* HF attack in water that cleaves the Si–N bond at the Si(OH)-NH corner of a Si4(NH)6 cage (a model of silicon nitride with the other corners H-capped), 3 additional explicit H₂O, etchant at 1 mol L⁻¹, associative reaction path: B3LYP-D4/C-PCM (remark: this method missed its lab check; ωB97M-V's Si-N barriers are far below those from measured etch rates) Gibbs energy rise at 25 °C (between the two points that set ωB97M-V's barrier) 27.6 kJ/mol
* Si-Si bond oxidation step in aqueous H2O2 for SiF2-Si on a (100)-like edge of a ten-atom cage cluster cut from bulk Si and terminated with H, stepwise oxidation mechanism, 3 additional explicit waters, etchant concentration 1 mol/L: B3LYP-D4/C-PCM (remark: this method missed its lab check) Gibbs energy rise at 25 °C (between the two points that set ωB97M-V's barrier) 59.0 kJ/mol
* the aqueous cleavage of the Ge-O bond of Ge(OH)3-OSiH3 (a cluster model of SiGe's oxide) by NH2OH (by its O), 3 further explicit waters, etchant at 1 mol/L, associative path: B3LYP-D4/C-PCM (remark: this method missed its lab check) Gibbs energy rise at 25 °C (between the two points that set ωB97M-V's barrier) 60.0 kJ/mol
* Si–Cl bond cleavage in SiCl(OH)2-Cl by F⁻ in aqueous solution, 3 additional explicit H₂O, etchant at 1 mol L⁻¹, associative reaction path: B3LYP-D4/C-PCM (remark: this method missed its lab check) Gibbs energy rise at 25 °C (between the two points that set ωB97M-V's barrier) 40.0 kJ/mol
* reaction in which HO2⁻ in water oxidizes the silicon–silicon bond of the Si model cluster Si(OH)3-SiH3, additional explicit waters: none, etchant: 1 mol/L, oxidation mechanism: stepwise: B3LYP-D4/C-PCM (remark: this method missed its lab check; with so few waters the separated reactants lie too high, so the etchant seems too reactive) Gibbs energy rise at 25 °C (between the two points that set ωB97M-V's barrier) 36.0 kJ/mol
* aqueous Y-O scission with F⁻ as the etching species (Y(OH)F(H2O)-OY(OH)2(H2O) cluster for Y2O3), 3 added explicit waters, c(etchant) = 1 mol/L, via initial addition of the new group to the metal: B3LYP-D4/C-PCM (remark: this method missed its lab check; the metal has fewer neighbors than in many solids, so may react far more easily than its film; the metal may hold too few waters; ωB97M-V's barriers on metals are below measured ones; forms with a further bridge, which can be much lower, were left out) Gibbs energy rise at 25 °C (between the two points that set ωB97M-V's barrier) 38.4 kJ/mol
* In–P bond-breaking reaction of the InP model cluster In(OH)2(H2O)-PH2 with AcOH in water, 3 added explicit waters, c(etchant) = 1 mol/L, via initial addition of the new group to the metal: B3LYP-D4/C-PCM (remark: this method missed its lab check; the metal has fewer neighbors than in many solids, so may react far more easily than its film; the metal may hold too few waters; ωB97M-V's barriers on metals are below measured ones) Gibbs energy rise at 25 °C (between the two points that set ωB97M-V's barrier) 93.0 kJ/mol
* the aqueous cleavage of the As-O bond of As(OH)2-OAs(OH)2 (a cluster model of the native oxide of a III-V compound of As) by acid hydrolysis with H3O⁺, 3 further explicit waters, etchant at 1 mol/L, associative path: B3LYP-D4/C-PCM (remark: this method missed its lab check; probably too high, as the hydronium must stay beside the bond) Gibbs energy rise at 25 °C (between the two points that set ωB97M-V's barrier) 46.2 kJ/mol
* the aqueous cleavage of the Nb-N bond of NbO(OH)2-NHNbO(OH)2 (a cluster model of the oxidised surface of a nitride of Nb) by F⁻, 3 further explicit waters, etchant at 1 mol/L, a path on which the metal first binds the new group: B3LYP-D4/C-PCM (remark: this method missed its lab check; the vibrations don't confirm a saddle; the metal has fewer neighbors than in many solids, so may react far more easily than its film; the metal may hold too few waters; ωB97M-V's barriers on metals are below measured ones; forms with a further bridge, which can be much lower, were left out) Gibbs energy rise at 25 °C (between the two points that set ωB97M-V's barrier) 40.2 kJ/mol
* H3O⁺-mediated acid hydrolysis of SiH3-Br at the silicon–bromine bond in aqueous media, 3 additional explicit H₂O, etchant at 1 mol L⁻¹, associative reaction path: B3LYP-D4/C-PCM (remark: this method missed its lab check; rough, as its top isn't a saddle; probably too high, as the hydronium must stay beside the bond) Gibbs energy rise at 25 °C (between the two points that set ωB97M-V's barrier) 55.5 kJ/mol
* aqueous cleavage of the Si-N bond of Si(OPO(OH)2)(OH)2-NHSiH3 (a cluster model of nitride in phosphoric acid) by acid hydrolysis with H3O⁺, 3 additional explicit H₂O, etchant at 1 mol L⁻¹, associative reaction path: B3LYP-D4/C-PCM (remark: this method missed its lab check; ωB97M-V's Si-N barriers are far below those from measured etch rates) Gibbs energy rise at 25 °C (between the two points that set ωB97M-V's barrier) 19.3 kJ/mol
* Si–Ge bond cleavage in Si(GeH3)3-GeH3 (a cluster model of SiGe) by OH⁻ in aqueous solution, 3 additional explicit H₂O, etchant at 1 mol L⁻¹, associative reaction path: B3LYP-D4/C-PCM (remark: this method missed its lab check; ωB97M-V's barriers for Ge and SiGe are far above those from measured etch rates) Gibbs energy rise at 25 °C (between the two points that set ωB97M-V's barrier) 70.3 kJ/mol
* aqueous SiF3-OSi(NH2)3 + HF reaction (Si–O cleavage, silicon oxynitride cluster model), 3 additional explicit H₂O, etchant at 1 mol L⁻¹, associative reaction path: B3LYP-D4/C-PCM (remark: this method missed its lab check) Gibbs energy rise at 25 °C (between the two points that set ωB97M-V's barrier) 38.3 kJ/mol
* etch reaction in which H2SO4 in water breaks the Zn-O bond of Zn(OH)(H2O)2-OZn(OH)(H2O)2 (a cluster mimicking IGZO, ITO or another oxide of In, Ga, Zn or Sn), with 3 extra waters treated explicitly, 1 mol L⁻¹ preassembled etchant, metal first coordinates the incoming group: B3LYP-D4/C-PCM (remark: this method missed its lab check; the metal has fewer neighbors than in many solids, so may react far more easily than its film; the metal may hold too few waters; ωB97M-V's barriers on metals are below measured ones; forms with a further bridge, which can be much lower, were left out) Gibbs energy rise at 25 °C (between the two points that set ωB97M-V's barrier) 38.2 kJ/mol
* the aqueous cleavage of the Si-C bond of SiF3-CH(SiH3)2 (a cluster model of SiC or SiCO) by acid hydrolysis with H3O⁺, 3 further explicit waters, etchant at 1 mol/L, associative path: B3LYP-D4/C-PCM (remark: this method missed its lab check; probably too high, as the hydronium must stay beside the bond) Gibbs energy rise at 25 °C (between the two points that set ωB97M-V's barrier) 201.1 kJ/mol
* the aqueous cleavage of the Si-O bond of Si(OSiH3)2(OH)-OSiH3 (a cluster model of SiO2) by H3PO4, 3 further explicit waters, etchant at 1 mol/L, associative path: B3LYP-D4/C-PCM (remark: this method missed its lab check) Gibbs energy rise at 25 °C (between the two points that set ωB97M-V's barrier) 70.7 kJ/mol